Relaxed structures from a DFT study of a neutral N atom on Si's site in H-covered 3C-SiC(001)-2×1

They can include metastable forms and reference structures, such as a clean host or a free molecule. Learned potentials proposed many of the starting structures, and made any amorphous part.

A slab (C112H32NSi111, net moment 1 μB), relaxed in r2SCAN+rVV10 with the first 48 atoms held:
256
Lattice="12.311 0 0 0 12.311 0 0 0 30" pbc="T T F"
H 0.355 1.539 6
H 2.723 1.539 6
H 6.511 1.539 6
H 8.878 1.539 6
H 0.355 4.617 6
H 2.723 4.617 6
H 6.511 4.617 6
H 8.878 4.617 6
H 0.355 7.694 6
H 2.723 7.694 6
H 6.511 7.694 6
H 8.878 7.694 6
H 0.355 10.772 6
H 2.723 10.772 6
H 6.511 10.772 6
H 8.878 10.772 6
C 0.739 1.539 7.01
C 2.339 1.539 7.01
C 6.894 1.539 7.01
C 8.494 1.539 7.01
C 0.739 4.617 7.01
C 2.339 4.617 7.01
C 6.894 4.617 7.01
C 8.494 4.617 7.01
C 0.739 7.694 7.01
C 2.339 7.694 7.01
C 6.894 7.694 7.01
C 8.494 7.694 7.01
C 0.739 10.772 7.01
C 2.339 10.772 7.01
C 6.894 10.772 7.01
C 8.494 10.772 7.01
Si 0 0 7.913
Si 3.078 0 7.913
Si 6.156 0 7.913
Si 9.233 0 7.913
Si 0 3.078 7.913
Si 3.078 3.078 7.913
Si 6.156 3.078 7.913
Si 9.233 3.078 7.913
Si 0 6.156 7.913
Si 3.078 6.156 7.913
Si 6.156 6.156 7.913
Si 9.233 6.156 7.913
Si 0 9.233 7.913
Si 3.078 9.233 7.913
Si 6.156 9.233 7.913
Si 9.233 9.233 7.913
C 4.621 0 8.926
C 10.774 0 8.922
C 4.62 3.084 8.924
C 10.772 3.077 8.922
C 4.612 6.155 8.907
C 10.774 6.156 8.921
C 4.62 9.227 8.924
C 10.772 9.234 8.922
C 1.543 0 9.143
C 1.54 3.075 9.14
C 1.54 6.156 9.141
C 7.702 6.156 9.136
C 1.54 9.236 9.14
C 7.696 0 9.15
C 7.667 3.104 9.175
C 7.667 9.207 9.175
Si 4.627 1.547 10.094
Si 10.78 1.539 10.094
Si 1.537 4.613 10.142
Si 4.603 4.636 10.084
Si 10.775 4.619 10.093
Si 1.536 7.698 10.142
Si 4.603 7.675 10.084
Si 10.775 7.692 10.093
Si 4.627 10.764 10.094
Si 10.78 10.772 10.094
Si 1.547 1.538 10.15
Si 7.7 1.548 10.159
Si 7.685 4.667 10.196
Si 7.685 7.644 10.196
Si 1.547 10.773 10.15
Si 7.7 10.763 10.159
C 3.12 1.539 11.202
C 9.275 1.543 11.206
C 12.293 1.539 11.203
C 6.137 1.576 11.209
C 3.103 4.612 11.187
C 9.277 4.625 11.211
C 12.289 4.615 11.2
C 3.103 7.699 11.187
C 9.277 7.686 11.211
C 12.289 7.696 11.2
C 6.137 10.735 11.209
C 3.12 10.772 11.202
C 9.275 10.768 11.206
C 12.293 10.772 11.203
C 6.079 4.804 11.276
C 6.079 7.507 11.276
N 5.867 6.156 12.082
Si 3.114 6.156 12.248
Si 3.117 0 12.287
Si 6.152 0 12.292
Si 9.274 0 12.289
Si 12.307 0 12.289
Si 3.116 3.079 12.282
Si 6.157 3.145 12.308
Si 9.275 3.084 12.292
Si 12.308 3.079 12.288
Si 0.012 6.156 12.284
Si 9.299 6.156 12.308
Si 3.116 9.232 12.282
Si 6.157 9.166 12.308
Si 9.275 9.227 12.292
Si 12.308 9.232 12.288
C 4.752 6.156 13.193
C 1.582 6.156 13.347
C 1.561 0 13.356
C 4.638 0 13.389
C 7.716 0 13.357
C 10.793 0 13.393
C 1.563 3.078 13.354
C 4.64 3.078 13.384
C 7.722 3.088 13.363
C 10.797 3.079 13.394
C 10.833 6.156 13.399
C 1.563 9.233 13.354
C 4.64 9.233 13.384
C 7.722 9.223 13.363
C 10.797 9.232 13.394
C 7.897 6.156 13.482
Si 1.583 4.621 14.445
Si 4.703 4.636 14.405
Si 1.582 7.69 14.445
Si 4.703 7.675 14.405
Si 1.567 1.54 14.454
Si 4.649 1.54 14.462
Si 7.723 1.543 14.455
Si 10.8 1.54 14.468
Si 7.754 4.622 14.469
Si 10.815 4.618 14.474
Si 7.753 7.689 14.469
Si 10.815 7.693 14.474
Si 1.567 10.771 14.454
Si 4.649 10.771 14.462
Si 7.723 10.769 14.455
Si 10.8 10.771 14.468
C 0.03 1.539 15.548
C 3.114 1.541 15.541
C 6.185 1.54 15.545
C 9.266 1.539 15.55
C 0.048 4.617 15.548
C 3.15 4.64 15.502
C 6.2 4.62 15.537
C 0.048 7.694 15.548
C 3.15 7.671 15.502
C 6.2 7.691 15.537
C 0.03 10.772 15.548
C 3.114 10.77 15.541
C 6.185 10.771 15.545
C 9.266 10.772 15.55
C 9.294 4.606 15.572
C 9.294 7.705 15.572
Si 0.024 0 16.635
Si 3.126 0 16.63
Si 6.18 0 16.633
Si 9.279 0 16.636
Si 0.033 3.079 16.634
Si 3.144 3.09 16.612
Si 6.185 3.081 16.628
Si 9.291 3.073 16.645
Si 0.037 6.156 16.635
Si 3.145 6.156 16.617
Si 6.191 6.156 16.628
Si 9.295 6.156 16.641
Si 0.033 9.232 16.634
Si 3.144 9.221 16.612
Si 6.185 9.23 16.628
Si 9.292 9.238 16.645
C 1.579 0 17.692
C 4.654 0 17.745
C 7.73 0 17.697
C 1.592 3.085 17.683
C 4.66 3.082 17.741
C 7.734 3.078 17.697
C 1.594 6.156 17.686
C 4.664 6.156 17.742
C 7.739 6.156 17.696
C 1.592 9.226 17.683
C 4.66 9.229 17.741
C 7.734 9.233 17.697
C 10.81 0 17.75
C 10.82 3.074 17.756
C 10.823 6.156 17.754
C 10.82 9.237 17.756
Si 1.587 1.543 18.755
Si 7.734 1.539 18.764
Si 1.589 4.619 18.758
Si 7.738 4.617 18.763
Si 1.589 7.692 18.758
Si 7.738 7.694 18.763
Si 1.587 10.768 18.755
Si 7.734 10.772 18.764
Si 4.658 1.541 18.852
Si 10.817 1.538 18.861
Si 4.662 4.618 18.853
Si 10.82 4.616 18.86
Si 4.662 7.693 18.853
Si 10.82 7.695 18.86
Si 4.658 10.77 18.852
Si 10.817 10.773 18.861
C 0.069 1.54 19.895
C 3.102 1.54 19.894
C 6.215 1.54 19.898
C 9.255 1.539 19.9
C 0.07 4.617 19.896
C 3.105 4.617 19.897
C 6.219 4.617 19.898
C 9.258 4.616 19.9
C 0.07 7.694 19.896
C 3.105 7.694 19.897
C 6.219 7.694 19.898
C 9.258 7.695 19.9
C 0.069 10.771 19.895
C 3.102 10.771 19.894
C 6.215 10.771 19.898
C 9.255 10.772 19.9
Si 0.398 0 20.931
Si 2.777 0 20.93
Si 6.542 0 20.935
Si 8.925 0 20.937
Si 0.396 3.078 20.934
Si 2.777 3.078 20.934
Si 6.545 3.078 20.936
Si 8.927 3.078 20.937
Si 0.397 6.156 20.934
Si 2.778 6.156 20.935
Si 6.547 6.156 20.936
Si 8.929 6.156 20.937
Si 0.396 9.233 20.934
Si 2.777 9.233 20.934
Si 6.545 9.233 20.936
Si 8.927 9.233 20.937
H 3.491 0 22.232
H 5.832 0 22.24
H 9.635 0 22.241
H 11.994 0 22.233
H 3.491 3.075 22.236
H 5.835 3.079 22.24
H 9.638 3.076 22.241
H 11.992 3.079 22.236
H 3.491 6.156 22.238
H 5.836 6.156 22.24
H 9.64 6.155 22.241
H 11.994 6.155 22.236
H 3.491 9.236 22.236
H 5.835 9.232 22.24
H 9.638 9.235 22.241
H 11.992 9.233 22.236

A slab (C112H31NSi111), relaxed in r2SCAN+rVV10 with the first 48 atoms held:
255
Lattice="12.311 0 0 0 12.311 0 0 0 30" pbc="T T F"
H 0.355 1.539 6
H 2.723 1.539 6
H 6.511 1.539 6
H 8.878 1.539 6
H 0.355 4.617 6
H 2.723 4.617 6
H 6.511 4.617 6
H 8.878 4.617 6
H 0.355 7.694 6
H 2.723 7.694 6
H 6.511 7.694 6
H 8.878 7.694 6
H 0.355 10.772 6
H 2.723 10.772 6
H 6.511 10.772 6
H 8.878 10.772 6
C 0.739 1.539 7.01
C 2.339 1.539 7.01
C 6.894 1.539 7.01
C 8.494 1.539 7.01
C 0.739 4.617 7.01
C 2.339 4.617 7.01
C 6.894 4.617 7.01
C 8.494 4.617 7.01
C 0.739 7.694 7.01
C 2.339 7.694 7.01
C 6.894 7.694 7.01
C 8.494 7.694 7.01
C 0.739 10.772 7.01
C 2.339 10.772 7.01
C 6.894 10.772 7.01
C 8.494 10.772 7.01
Si 0 0 7.913
Si 3.078 0 7.913
Si 6.156 0 7.913
Si 9.233 0 7.913
Si 0 3.078 7.913
Si 3.078 3.078 7.913
Si 6.156 3.078 7.913
Si 9.233 3.078 7.913
Si 0 6.156 7.913
Si 3.078 6.156 7.913
Si 6.156 6.156 7.913
Si 9.233 6.156 7.913
Si 0 9.233 7.913
Si 3.078 9.233 7.913
Si 6.156 9.233 7.913
Si 9.233 9.233 7.913
C 4.616 0 8.925
C 10.772 0 8.925
C 4.617 3.078 8.925
C 10.772 3.077 8.925
C 4.617 6.156 8.926
C 10.772 6.156 8.926
C 4.617 9.234 8.925
C 10.772 9.234 8.925
C 1.539 0 9.145
C 7.694 0 9.146
C 1.539 3.077 9.146
C 7.694 3.078 9.146
C 1.539 6.156 9.146
C 7.694 6.156 9.146
C 1.539 9.234 9.146
C 7.694 9.233 9.146
Si 4.616 1.538 10.098
Si 10.773 1.538 10.098
Si 4.616 4.616 10.098
Si 10.773 4.616 10.098
Si 4.616 7.695 10.098
Si 10.773 7.695 10.098
Si 4.616 10.773 10.098
Si 10.773 10.773 10.098
Si 1.539 1.538 10.155
Si 7.694 1.538 10.156
Si 1.539 4.616 10.155
Si 7.694 4.616 10.156
Si 1.539 7.695 10.155
Si 7.694 7.695 10.156
Si 1.539 10.773 10.155
Si 7.694 10.773 10.156
C 3.107 1.538 11.211
C 6.125 1.538 11.211
C 9.264 1.538 11.211
C 12.283 1.537 11.211
C 3.107 4.616 11.212
C 6.125 4.616 11.212
C 9.264 4.616 11.212
C 12.282 4.615 11.212
C 3.107 7.695 11.212
C 6.125 7.695 11.212
C 9.264 7.695 11.212
C 12.282 7.696 11.212
C 3.107 10.773 11.211
C 6.125 10.773 11.211
C 9.264 10.773 11.211
C 12.283 10.774 11.211
Si 3.098 0 12.301
Si 6.133 0 12.3
Si 9.255 0 12.299
Si 12.293 0 12.301
Si 3.098 3.076 12.298
Si 6.133 3.076 12.298
Si 9.255 3.076 12.298
Si 12.291 3.075 12.298
Si 3.098 6.156 12.298
Si 6.133 6.156 12.298
Si 9.256 6.156 12.298
Si 12.291 6.156 12.297
Si 3.098 9.235 12.298
Si 6.133 9.235 12.298
Si 9.255 9.235 12.298
Si 12.291 9.236 12.298
C 1.541 0 13.379
C 4.614 0 13.406
C 7.694 0 13.371
C 10.775 0 13.404
C 1.539 3.075 13.372
C 4.614 3.074 13.403
C 7.694 3.074 13.368
C 10.774 3.074 13.402
C 1.538 6.156 13.371
C 4.615 6.156 13.403
C 7.694 6.156 13.368
C 10.774 6.156 13.402
C 1.539 9.236 13.372
C 4.614 9.237 13.403
C 7.694 9.237 13.368
C 10.774 9.237 13.402
Si 1.541 1.54 14.481
Si 4.615 1.537 14.484
Si 7.693 1.537 14.472
Si 10.774 1.536 14.482
Si 1.537 4.614 14.47
Si 4.613 4.614 14.476
Si 7.695 4.613 14.464
Si 10.776 4.613 14.474
Si 1.537 7.697 14.47
Si 4.613 7.697 14.476
Si 7.695 7.698 14.464
Si 10.776 7.698 14.474
Si 1.541 10.771 14.481
Si 4.615 10.774 14.484
Si 7.693 10.774 14.472
Si 10.774 10.775 14.482
C 3.085 1.542 15.579
C 6.15 1.535 15.566
C 9.237 1.533 15.563
C 12.307 1.54 15.573
C 3.077 4.614 15.562
C 6.15 4.611 15.553
C 9.241 4.61 15.551
C 12.308 4.615 15.564
C 3.077 7.697 15.562
C 6.15 7.7 15.553
C 9.241 7.701 15.551
C 12.308 7.696 15.565
C 3.085 10.769 15.579
C 6.15 10.776 15.566
C 9.237 10.778 15.563
C 12.307 10.771 15.573
Si 6.142 3.076 16.648
Si 9.251 3.072 16.644
Si 3.079 6.156 16.642
Si 6.139 6.156 16.626
Si 9.256 6.156 16.622
Si 6.142 9.235 16.648
Si 9.251 9.239 16.644
Si 3.092 0 16.668
Si 6.142 0 16.663
Si 9.239 0 16.663
Si 12.296 0 16.662
Si 3.094 3.087 16.667
Si 12.298 3.081 16.661
Si 12.298 6.155 16.652
Si 3.094 9.224 16.667
Si 12.298 9.23 16.661
C 1.536 0 17.723
C 7.686 0 17.736
C 1.539 3.081 17.723
C 7.697 3.061 17.692
C 1.535 6.156 17.714
C 4.605 6.156 17.736
C 7.706 6.156 17.651
C 1.539 9.23 17.723
C 7.697 9.25 17.692
C 4.621 0 17.788
C 10.765 0 17.779
C 4.633 3.096 17.792
C 10.766 3.084 17.777
C 10.768 6.156 17.759
C 4.633 9.215 17.792
C 10.766 9.227 17.777
Si 7.697 4.619 18.702
Si 7.697 7.692 18.703
Si 1.536 1.54 18.789
Si 7.688 1.55 18.795
Si 1.536 4.621 18.789
Si 1.536 7.69 18.789
Si 1.536 10.771 18.789
Si 7.688 10.761 18.795
Si 10.764 1.544 18.887
Si 4.618 1.552 18.894
Si 10.754 4.632 18.884
Si 4.63 4.665 18.885
Si 4.63 7.646 18.885
Si 10.754 7.679 18.884
Si 4.618 10.759 18.894
Si 10.764 10.767 18.887
C 0.016 1.54 19.924
C 3.054 1.541 19.924
C 9.204 1.55 19.933
C 6.171 1.592 19.945
C 0.01 4.621 19.921
C 3.059 4.628 19.925
C 9.166 4.634 19.898
C 6.243 4.8 19.882
C 6.243 7.511 19.882
C 0.01 7.69 19.921
C 3.059 7.683 19.925
C 9.166 7.677 19.898
C 6.171 10.719 19.945
C 0.015 10.771 19.924
C 3.054 10.77 19.924
C 9.204 10.761 19.933
N 6.718 6.156 20.515
Si 8.541 6.156 20.793
Si 0.344 0 20.961
Si 2.727 0 20.96
Si 6.497 0 20.97
Si 8.876 0 20.962
Si 0.346 3.082 20.958
Si 2.729 3.084 20.957
Si 8.87 3.103 20.956
Si 6.501 3.196 20.971
Si 0.325 6.156 20.969
Si 2.734 6.156 20.978
Si 6.501 9.115 20.971
Si 0.346 9.229 20.958
Si 2.729 9.228 20.957
Si 8.87 9.208 20.956
H 9.603 3.128 22.247
H 11.844 6.156 22.232
H 9.603 9.183 22.248
H 3.439 0 22.264
H 5.79 0 22.275
H 9.582 0 22.269
H 11.942 0 22.264
H 3.434 3.077 22.264
H 11.951 3.08 22.265
H 5.777 3.217 22.267
H 3.497 6.156 22.256
H 8.794 6.155 22.256
H 5.777 9.094 22.267
H 3.434 9.234 22.264
H 11.951 9.231 22.265

A slab (C112H32NSi111, net moment 1 μB), relaxed in r2SCAN+rVV10 with the first 48 atoms held:
256
Lattice="12.311 0 0 0 12.311 0 0 0 30" pbc="T T F"
H 0.355 1.539 6
H 2.723 1.539 6
H 6.511 1.539 6
H 8.878 1.539 6
H 0.355 4.617 6
H 2.723 4.617 6
H 6.511 4.617 6
H 8.878 4.617 6
H 0.355 7.694 6
H 2.723 7.694 6
H 6.511 7.694 6
H 8.878 7.694 6
H 0.355 10.772 6
H 2.723 10.772 6
H 6.511 10.772 6
H 8.878 10.772 6
C 0.739 1.539 7.01
C 2.339 1.539 7.01
C 6.894 1.539 7.01
C 8.494 1.539 7.01
C 0.739 4.617 7.01
C 2.339 4.617 7.01
C 6.894 4.617 7.01
C 8.494 4.617 7.01
C 0.739 7.694 7.01
C 2.339 7.694 7.01
C 6.894 7.694 7.01
C 8.494 7.694 7.01
C 0.739 10.772 7.01
C 2.339 10.772 7.01
C 6.894 10.772 7.01
C 8.494 10.772 7.01
Si 0 0 7.913
Si 3.078 0 7.913
Si 6.156 0 7.913
Si 9.233 0 7.913
Si 0 3.078 7.913
Si 3.078 3.078 7.913
Si 6.156 3.078 7.913
Si 9.233 3.078 7.913
Si 0 6.156 7.913
Si 3.078 6.156 7.913
Si 6.156 6.156 7.913
Si 9.233 6.156 7.913
Si 0 9.233 7.913
Si 3.078 9.233 7.913
Si 6.156 9.233 7.913
Si 9.233 9.233 7.913
C 4.617 0 8.926
C 10.772 0 8.926
C 4.617 3.077 8.927
C 10.772 3.077 8.927
C 4.617 6.156 8.927
C 10.772 6.156 8.927
C 4.617 9.234 8.927
C 10.772 9.234 8.927
C 1.539 0 9.146
C 7.694 0 9.147
C 1.539 3.077 9.145
C 7.694 3.078 9.146
C 1.539 6.156 9.148
C 7.694 6.156 9.148
C 1.539 9.234 9.145
C 7.694 9.234 9.146
Si 4.616 1.536 10.098
Si 10.773 1.536 10.099
Si 4.616 4.618 10.099
Si 10.773 4.618 10.099
Si 4.616 7.693 10.099
Si 10.773 7.693 10.099
Si 4.616 10.775 10.098
Si 10.773 10.775 10.099
Si 1.539 1.539 10.155
Si 7.694 1.539 10.155
Si 1.539 4.615 10.155
Si 7.694 4.615 10.156
Si 1.539 7.696 10.155
Si 7.694 7.696 10.156
Si 1.539 10.772 10.155
Si 7.694 10.772 10.155
C 3.106 1.538 11.213
C 6.125 1.538 11.213
C 9.263 1.538 11.212
C 12.283 1.538 11.213
C 3.107 4.615 11.213
C 6.126 4.615 11.213
C 9.263 4.615 11.213
C 12.282 4.615 11.213
C 3.107 7.696 11.213
C 6.126 7.696 11.213
C 9.263 7.696 11.213
C 12.282 7.696 11.213
C 3.106 10.773 11.213
C 6.125 10.773 11.213
C 9.263 10.773 11.212
C 12.283 10.774 11.213
Si 3.099 0 12.298
Si 6.132 0 12.297
Si 9.256 0 12.297
Si 12.291 0 12.299
Si 3.096 3.076 12.297
Si 6.135 3.076 12.296
Si 9.254 3.076 12.296
Si 12.292 3.075 12.296
Si 3.098 6.156 12.295
Si 6.133 6.156 12.295
Si 9.257 6.156 12.294
Si 12.29 6.156 12.294
Si 3.096 9.235 12.297
Si 6.135 9.235 12.296
Si 9.254 9.236 12.296
Si 12.292 9.236 12.296
C 1.54 0 13.381
C 4.615 0 13.406
C 7.693 0 13.373
C 10.773 0 13.405
C 1.539 3.074 13.374
C 4.615 3.074 13.405
C 7.694 3.074 13.37
C 10.773 3.073 13.404
C 1.538 6.156 13.372
C 4.615 6.156 13.402
C 7.695 6.156 13.37
C 10.774 6.156 13.401
C 1.539 9.237 13.374
C 4.615 9.237 13.405
C 7.694 9.237 13.37
C 10.774 9.238 13.404
Si 1.54 1.542 14.477
Si 4.614 1.535 14.48
Si 7.693 1.539 14.469
Si 10.774 1.534 14.48
Si 1.537 4.611 14.465
Si 4.612 4.617 14.471
Si 7.695 4.611 14.459
Si 10.777 4.616 14.47
Si 1.537 7.7 14.465
Si 4.612 7.695 14.471
Si 7.695 7.7 14.459
Si 10.777 7.695 14.47
Si 1.54 10.769 14.477
Si 4.614 10.776 14.48
Si 7.693 10.772 14.469
Si 10.774 10.777 14.48
C 3.085 1.541 15.579
C 6.15 1.535 15.568
C 9.235 1.533 15.567
C 12.306 1.539 15.573
C 3.078 4.614 15.561
C 6.151 4.612 15.555
C 9.241 4.61 15.552
C 12.308 4.615 15.564
C 3.078 7.697 15.561
C 6.151 7.699 15.555
C 9.241 7.701 15.552
C 12.308 7.696 15.564
C 3.085 10.77 15.579
C 6.15 10.776 15.568
C 9.235 10.778 15.567
C 12.306 10.772 15.573
Si 6.142 3.076 16.636
Si 9.249 3.073 16.634
Si 3.078 6.155 16.63
Si 6.137 6.156 16.616
Si 9.265 6.156 16.61
Si 12.3 6.156 16.64
Si 6.142 9.236 16.636
Si 9.249 9.238 16.634
Si 3.093 0 16.66
Si 6.138 0 16.657
Si 9.243 0 16.658
Si 12.294 0 16.655
Si 3.088 3.085 16.655
Si 12.302 3.08 16.651
Si 3.088 9.226 16.655
Si 12.302 9.231 16.651
C 1.536 0 17.721
C 7.686 0 17.736
C 1.539 3.08 17.722
C 7.693 3.064 17.696
C 1.537 6.155 17.712
C 4.606 6.155 17.736
C 7.71 6.156 17.658
C 1.539 9.231 17.722
C 7.693 9.247 17.696
C 4.621 0 17.788
C 10.766 0 17.78
C 4.632 3.094 17.786
C 10.764 3.083 17.775
C 10.77 6.155 17.759
C 4.632 9.217 17.786
C 10.764 9.228 17.775
Si 7.713 4.611 18.686
Si 7.713 7.7 18.686
Si 1.535 1.54 18.782
Si 7.689 1.548 18.79
Si 1.536 4.618 18.777
Si 1.536 7.693 18.777
Si 1.535 10.771 18.782
Si 7.689 10.763 18.79
Si 4.613 1.548 18.885
Si 10.77 1.54 18.879
Si 10.771 4.631 18.865
Si 4.607 4.658 18.86
Si 4.607 7.653 18.86
Si 10.771 7.68 18.865
Si 4.613 10.763 18.885
Si 10.77 10.771 18.879
C 0.016 1.541 19.923
C 3.054 1.541 19.923
C 9.208 1.549 19.932
C 6.168 1.588 19.944
C 0.013 4.62 19.92
C 3.06 4.625 19.924
C 9.174 4.633 19.904
C 6.239 4.771 19.868
C 6.239 7.54 19.868
C 0.013 7.691 19.92
C 3.06 7.686 19.924
C 9.174 7.679 19.904
C 6.168 10.723 19.944
C 0.016 10.77 19.923
C 3.053 10.77 19.923
C 9.208 10.762 19.931
N 6.633 6.156 20.574
Si 8.677 6.156 20.797
Si 0.345 0 20.956
Si 2.726 0 20.956
Si 6.499 0 20.968
Si 8.878 0 20.958
Si 0.347 3.079 20.953
Si 2.726 3.079 20.953
Si 8.877 3.091 20.954
Si 6.516 3.17 20.958
Si 0.323 6.155 20.959
Si 2.73 6.155 20.964
Si 6.516 9.141 20.958
Si 0.347 9.232 20.953
Si 2.726 9.232 20.952
Si 8.877 9.22 20.954
H 6.197 6.156 21.496
H 9.605 3.138 22.248
H 5.764 3.261 22.239
H 3.515 6.155 22.237
H 11.844 6.155 22.226
H 5.764 9.049 22.239
H 9.605 9.173 22.248
H 3.438 0 22.26
H 5.796 0 22.277
H 9.578 0 22.269
H 11.944 0 22.261
H 3.439 3.08 22.258
H 11.947 3.085 22.259
H 8.755 6.156 22.279
H 3.439 9.231 22.258
H 11.946 9.226 22.259
